Computed values

HSE06 on r2SCAN geometries predicts that an O atom (neighbours Zn at 1.89 Å (which has 4 O), In at 2.07 Å (3 O), In at 2.15 Å (5 O); 2.95 Å from the defect) at an O vacancy holding one H (charge 0; as H on metal; the missing O was bonded to 2 In, 1 Ga and 1 Zn; nearest metals Zn at 2.0 Å, Ga at 2.2 Å, In at 2.6 Å, In at 2.9 Å and Ga at 3.2 Å) in low-density a-InGaZnO4 (ρ = 4.75 g/cm³) (remark: a learned potential made the glass; this form is never the stable one in HSE06) has an integrated s spin density within the atom's PAW sphere of 0.008 electrons and a p-orbital spin population in the atom's PAW sphere of 0.075 electrons.
ωB97M-V/SMD//B3LYP-D4 gives the reaction intermediate for Al–Sb bond cleavage by OH⁻ in the AlSb cluster model Al(OH)2(H2O)-SbH2 in aqueous solution (3 further explicit waters, etchant at 1 mol/L, hydrolysis; at this point: with the bond broken and no new group other than water on the metal) an IAO net charge q(Al) of the central atom of 1.54 e and an IAO partial charge of the leaving antimony atom of -0.53 e.
DD-PBE0 on HSE06 geometries predicts that Zr-site Fe in m-zirconium oxide (charge +1, spin 5/2, about C1 symmetry, nucleus: Fe with 6 O at 1.80 to 2.22 Å, part of the defect and with the most spin) has a net unpaired spin inside the atomic Voronoi polyhedron of 3.592 electrons.
r2SCAN+rVV10 predicts that an F atom (bonded to C of the surface) of reacted ClF3 (split into CH3Cl (with CH3 from the slab, with no bond to the surface), CH3F (with CH3 from the slab, with no bond to the surface) and 2 × F (on Si)) on α-cristobalite SiO2(101) with 2.4 OSiMe3 and 2.4 OH per nm² (coverage 0.61 per nm²) (remark: one of several forms of this termination; other products may be lower) has a length of the F-C bond to the substrate of 1.40 Å and a height along the surface normal, measured from the adsorbate-free slab's topmost heavy atom of 1.9 Å.
B3LYP-D4/C-PCM with no outer waters predicts that aqueous [Ti(C7H5O2)(OH)3(H2O)2] (distorted octahedral, singlet, ligand bound by 1 carboxyl O; ligand, in any protonation state: benzoate) has a highest ν_harm of 3827 cm-1.
harmonic transition-state theory on optB88-vdW//rev-vdW-DF2 gives the reaction cyclo[C(C(C)(CH3))CCC(C)CHCH]* → CH3C(C)C(CC)CHCHCC* on Ru(0001) (remark: the same calculation in rev-vdW-DF2 missed its lab check on barriers) a log10 of the forward rate constant in s⁻¹ at 200 °C of 4.1, a log10 of the forward rate constant in s⁻¹ at 300 °C of 5.7, a log10 of the forward rate constant in s⁻¹ at 400 °C of 6.9 and a log₁₀ of the backward rate constant k_b (s⁻¹) at 300 °C of 5.4.
ωB97M-V//ωB97X-D3(BJ) gives bond cleavage in gaseous ZnHI⁻ yielding ZnI⁻ and a neutral H atom (remark: not checked against measurements) a dissociation energy at 0 K of 1.43 eV.
r2SCAN+rVV10 gives the reaction C2H2N3* + H2 → triazole + H* at a full inhibitor layer of 1,2,4-triazole (bound by triazole + OH* → C2H2N3* + H2O; 2.7 per nm²) on amorphous Al2O3 surface bearing 7.2 OH groups per nm² (surface cell area 1.11 nm²) (remark: this method missed its lab check on layers' densities and losses; one patch of a glass that a learned potential made; the slab has a lower form) an E_a from the adsorbed state of 2.71 eV, an apparent activation energy relative to the separated reactants of 2.63 eV, a reaction energy from the separated reactants to the adsorbed products of 1.85 eV, a reaction energy to the fully separated products, referenced to the separated reactants of 2.83 eV and a by-product desorption energy of 0.99 eV.
r2SCAN+rVV10 gives isolated Ta atom on free-standing monolayer 1H-MoS2 containing a tilt grain boundary of misorientation angle 21.8° made of 5- and 7-membered rings with Mo-Mo homoelemental bonds (in the ground-state configuration) an absolute out-of-plane displacement from the sheet mid-plane of 0.00 Å, a QTAIM charge of Ta of 1.51 e, a Hirshfeld spin population of Ta, N↑ − N↓ of 0.01 μ_B, a total magnetization of 1 μ_B, a closest Ta–S distance of 2.50 Å and a closest Ta–Mo distance of 2.57 Å.
LAK ΔSCF on r2SCAN geometries gives a Zn atom (neighbours O at 1.90, 1.92, 1.93 and 2.14 Å; nearest metal Zn at 2.84 Å; 2.73 Å from the defect) at interstitial H (charge +1; as a hydroxyl; nearest metals Ga at 2.5 Å, Zn at 2.7 Å, In at 2.8 Å, Ga at 3.4 Å and Ga at 3.4 Å) in amorphous In-Ga-Zn-O (In:Ga:Zn = 1:3:2) (remark: not checked against measurements; a learned potential made the glass; without the cell's charged background, about 0.2 eV higher per unit of positive charge) a Zn 2p XPS binding energy shift vs. the mean over Zn atoms in the defect-free film of 0.19 eV.
CCSD(T)//PBE0-D3(BJ) gives the gas-phase reaction MoCp2H2 → MoCp2H + H (remark: not checked against measurements) an enthalpy of bond dissociation at 298 K of 288.7 kJ mol⁻¹.
r2SCAN+rVV10 gives a surface Co atom (bonded to 9 Co, and to Mg of the adsorbate; level with the adsorbate-free surface's top heavy atom; one of 3 alike) beside reacted MgCp2 (split into C5H5Mg (on Co) and C5H5 (on Co)) on bare Co(0001) (coverage 1.19 per nm²) (remark: other products may be lower) a smallest bond length d(Co–Co) of 2.38 Å, a Co-Co bond length (max) of 2.47 Å and a length of the Co-Mg bond to the adsorbed species of 2.65 Å.
DFT-r2SCAN predicts that an O atom (neighbours Ga at 1.83 Å (which has 4 O), Ga at 1.85 Å (4 O), Ga at 2.10 Å (5 O); 3.38 Å from the defect) at an O vacancy holding one H (charge +1; as H on metal; the missing O was bonded to 3 Ga; nearest metals Ga at 1.8 Å, Ga at 1.9 Å, Ga at 2.4 Å, Ga at 3.3 Å and Ga at 3.6 Å) in Ga2O3 in the amorphous phase (remark: such values missed their lab check; a learned potential made the glass) has a C_Q(¹⁷O) of 4.87 MHz and a η (EFG) of 0.45.
r2SCAN on r2SCAN+rVV10 geometries predicts that a free-standing (110) slab of monoclinic (P21/c) Hf0.5Zr0.5O2 with 7 cation layers (bare, with alternating planes of hafnium and zirconium) (remark: not checked against measurements) has a surface energy (mean of both faces) of 1.74 J/m², an energy above the bulk monoclinic (P21/c) polymorph of 592.5 meV per cation, an energy of the uncleaved crystal above the bulk monoclinic phase (space group P21/c) of 0.3 meV per cation and an absolute difference in E_vac between the top and bottom surfaces of 0.14 eV.
DFT-r2SCAN gives an O atom (bonded to 2 In and 2 Zn at 2.01 to 2.28 Å) in amorphous In-Ga-Zn oxide (In:Ga:Zn = 2:1:2) (defect-free, quenched sample 1) (remark: such values missed their lab check; a learned potential made the glass) a C_Q(¹⁷O) of 3.67 MHz and a η (EFG) of 0.25.
harmonic transition-state theory on rev-vdW-DF2 gives MoO(NH3)Cl2* decomposition to MoO(NH2)Cl2* + H* over Mo/N-terminated β-Mo2N(001) (remark: this method missed its lab check on barriers) a log10 of the forward rate constant in s⁻¹ at 200 °C of 6.0, a log10 of the forward rate constant in s⁻¹ at 300 °C of 7.0, a log10 of the forward rate constant in s⁻¹ at 400 °C of 7.7 and a log10 k_b (s⁻¹ per site, unit coverages) at 300 °C of -2.7.
r2SCAN+rVV10 gives wurtzite Al0.75Sc0.25N doped with 8.33% Ga on the cation sites ((0001) film, ε_xx = ε_yy = +2%, single SQS cell (Al32Sc12Ga4N48), single ferroelectric domain) (remark: not checked against measurements) a piezoelectric stress constant e33 of 2.73 C/m2, a piezoelectric stress constant e31 of -0.62 C/m2, a piezoelectric stress constant e15 of -0.15 C/m2 and an e31,f of -2.25 C/m2.
ωB97M-V//ωB97X-D3(BJ) gives gaseous SnH2Me2 (name: dihydridodimethyltin) an energy change of the cation on relaxation from the neutral geometry of -0.97 eV.
DFT-r2SCAN predicts that an interstitial N atom paired with C-site N in 4H-carborundum (4H polytype, charge 0, Cs symmetry, local vibrational mode: the 2nd highest of 5) has a fraction of the mode's kinetic energy on the other of the two defect N atoms of 0.74, a kinetic energy fraction of the mode localized on a Si neighbor at 1.69 Å from the defect N of 0.13, a kinetic energy fraction of the mode localized on a Si neighbor at 1.71 Å from the defect N of 0.07 and a tilt of the oscillation direction away from the c-axis for the other N atom of the defect complex of 28 degrees.
r2SCAN ΔSCF on r2SCAN+rVV10 geometries gives an N atom (in C6H18HfN3; bonded to 2 C and Hf; one of 2 alike) of the adsorbed product of the step Hf(NMe2)4 → Hf(NMe2)3* + NMe2* on bare Ge(100), with buckled dimers (p(2×2)) (coverage 0.78 per nm²) (remark: not checked against measurements; the product may have lower forms) a core-level shift (CLS) of N 1s referenced to the N atom with 2 C and one Hf as nearest neighbors in an isolated Hf(NMe2)4 molecule of 0.29 eV, a N 1s binding-energy shift excluding final-state relaxation (reference: N bonded to 2 C and Hf in the gas-phase Hf(NMe2)4 precursor) of 1.87 eV and a ΔBE_final-state(N 1s) vs. N bonded to 2 C and Hf in Hf(NMe2)4(g) of -1.58 eV.
DFT-r2SCAN gives substitutional Zr on the Ru sublattice at an anti-phase boundary on (110) in ruthenium monoaluminide (space group Pm-3m) (1/2[1-11] translation, with the structure then moved off ideal parallel to the fault plane) a shortest interatomic distance from Zr at the site adjacent to the fault plane (closest site) of 2.692 Å, a net atomic charge of Zr from Bader analysis, far from the fault of 1.33 e, a Zr nearest-neighbour distance far from the fault plane of 2.791 Å and a relaxation volume at a bulk-like site far from the fault plane of 10.7 Å3.
DFT-HSE06 predicts that a substitutional nitrogen impurity (N_O) in amorphous In-Ga-Zn-O of composition In:Ga:Zn = 4:2:3 (remark: a learned potential made the glass; not checked against measurements, and a related check on crystals missed; the sites that gave a value needn't be typical) has a std. dev. of ΔE_r among sites (O vacancy filling, reactant ½N2, charge state +2 to -1, Fermi level at the CB minimum) of 0.80 eV.
CCSD(T)//ωB97X-D3(BJ) gives electron-impact cracking of TeCl2 gas to TeCl⁺ + Cl + 2e⁻ (remark: not checked against measurements) a thermochemical onset at 0 K of 11.35 eV.
optB88-vdW//r2SCAN+rVV10 gives the reaction Si(nPr)(OMe)3 → C6H15O3Si* + H* (by C-H scission; Si(nPr)(OMe)3 = trimethoxy(propyl)silane) on clean (001) surface of C54-TiSi2 (surface cell area 1.57 nm²) (remark: r2SCAN+rVV10 missed its lab check on barriers; the slab has a lower form) an apparent activation energy relative to the separated reactants of -0.99 eV.